Calculated properties

| Crystal | Space group | Functional | Mean distance between the tellurium site and the 3 closest atoms [angstrom] |
|---|---|---|---|
| monoclinic PbCdTe₂O₆ | Pm | PBEsol | 1.917 |